Computed values

Crystal, Symmetry, Method, Remark, Result
Ag10Te4SeS, C2, PET-OMAD-S (machine-learned potential), -, Γ-point frequency of the computational cell's topmost phonon branch 320.2 cm^-1; Ag5Te2Se–Ag5Te2S mixing energy (C2/c endmembers as reference) 0.004 meV atom⁻¹
Ge5Sb3, "Pm-3m, No. 221", AM05, -, Γ-point frequency of the computational cell's topmost phonon branch 160.3 cm^-1
SnSiO4, I41md, rigid-ion Morse (force field), -, Γ-point frequency of the computational cell's topmost phonon branch 994.3 cm^-1
Pb2Sn4TeSSe4, Cmmm, MACE-MPA-0 (machine-learned potential), -, Γ-point frequency of the computational cell's topmost phonon branch 143.7 cm^-1
ordered Sr0.5Ca0.5Ru2Ga5, "C2/m, No. 12", PET-MAD-S 1.6 (machine-learned potential), -, Γ-point frequency of the computational cell's topmost phonon branch 318.3 cm^-1
RbKH2I4, I422, MACE-MPA-0 (machine-learned potential), -, Γ-point frequency of the computational cell's topmost phonon branch 819.3 cm^-1; KHI2–RbHI2 mixing energy (I4/mcm endmembers as reference) 2.457 meV atom⁻¹
HfVSn2O8, "Immm, No. 71", SevenNet-0 (machine-learned potential), -, Γ-point frequency of the computational cell's topmost phonon branch 711.5 cm^-1; VSnO4–HfSnO4 mixing energy (Cmmm endmembers as reference) 19.69 meV atom⁻¹
ordered Al0.25Ga0.75As0.75Sb0.25, "Cm, No. 8", MACE-MPA-0 (machine-learned potential), -, Γ-point frequency of the computational cell's topmost phonon branch 318.9 cm^-1; Ga4As3Sb–Al4As3Sb mixing energy (Pm endmembers as reference) -2.185 meV atom⁻¹
FeRu2B3, "R32, No. 155", HISS, doubtful: the result may have an error that comes from the set-up or the analysis, Γ-point frequency of the computational cell's topmost phonon branch 664.6 cm^-1
ordered CsK0.5Rb0.5As3, "Fmm2, No. 42", PET-MAD-S 1.6 (machine-learned potential), -, Γ-point frequency of the computational cell's topmost phonon branch 295.9 cm^-1
ordered LaAl0.25Ga0.75O3, "P-1, No. 2", DFT (r2SCAN), -, Γ-point frequency of the computational cell's topmost phonon branch 732.1 cm^-1; ν_VRH 0.297; isotropic aggregate VP 6.613 km s⁻¹; isotropic aggregate VS 3.554 km s⁻¹; θD from elastic constants 522.4 K
YSc2Ag3S6, P31m, SevenNet-0+D3(BJ) (machine-learned potential), -, Γ-point frequency of the computational cell's topmost phonon branch 329.6 cm^-1; YAgS2–ScAgS2 mixing energy (P3m1 endmembers as reference) -1.840 meV atom⁻¹
InAl3O6, Cm, MACE-MPA-0 (machine-learned potential), -, Γ-point frequency of the computational cell's topmost phonon branch 826.0 cm^-1
ordered Pt3Al0.5In0.5, "Fm-3m, No. 225", DFT (PBEsol), -, Γ-point frequency of the computational cell's topmost phonon branch 212.0 cm^-1; ν_VRH 0.332; isotropic aggregate VP 4.500 km s⁻¹; isotropic aggregate VS 2.257 km s⁻¹; θD from elastic constants 303.9 K
Mg2Cd4S2Te3Se, "C2, No. 5", PET-OMat-S (machine-learned potential), -, Γ-point frequency of the computational cell's topmost phonon branch 271.7 cm^-1
Sn3Mg2Se2Te3, "Immm, No. 71", PET-MAD-S 1.6 (machine-learned potential), -, Γ-point frequency of the computational cell's topmost phonon branch 220.2 cm^-1
LaYNb2O8, "I-4, No. 82", DFT (PBEsol), -, Γ-point frequency of the computational cell's topmost phonon branch 791.1 cm^-1
Ti6O2N, "P42/mnm, No. 136", MACE-MPA-0 (machine-learned potential), -, Γ-point frequency of the computational cell's topmost phonon branch 509.0 cm^-1
BaPb3V2O8, "Amm2, No. 38", MACE-MPA-0 (machine-learned potential), -, Γ-point frequency of the computational cell's topmost phonon branch 621.7 cm^-1
Y4HfC3N2, Cm, PET-OMat-S (machine-learned potential), -, Γ-point frequency of the computational cell's topmost phonon branch 506.7 cm^-1; Y4HfN5–Y4HfC5 mixing energy (I4/m endmembers as reference) -4.862 meV atom⁻¹
Zn3Cd2S3Se2, Immm, MACE-MPA-0 (machine-learned potential), -, Γ-point frequency of the computational cell's topmost phonon branch 259.0 cm^-1
EuZn2SiGe, "Cmcm, No. 63", PET-OMat-S (machine-learned potential), -, Γ-point frequency of the computational cell's topmost phonon branch 334.2 cm^-1; EuZn2Si2–EuZn2Ge2 mixing energy (I4/mmm endmembers as reference) 2.790 meV atom⁻¹
CoPd2Ge5Sb3, "P1, No. 1", PET-OMat-S (machine-learned potential), -, Γ-point frequency of the computational cell's topmost phonon branch 273.6 cm^-1
Y2Pd3AuZn10, Cm, PET-MAD-S 1.6 (machine-learned potential), -, Γ-point frequency of the computational cell's topmost phonon branch 219.7 cm^-1